Calculated properties

According to RPBE ΔSCF on r2SCAN+rVV10 geometries, a surface Rh atom (bonded to 9 Rh, and to Hf of the adsorbate; level with the adsorbate-free surface's top heavy atom) beside intact adsorbed HfCl4 on uncovered (111) face of rhodium (coverage 1.01 per nm²) (remark: its lab check passed, but had no case like this) has an E_B(Rh 3d5/2) (E_F = 0, calibrated to one experimental line) of 306.99 eV and a ΔBE(Rh 3d5/2) vs. the substrate peak of -0.23 eV.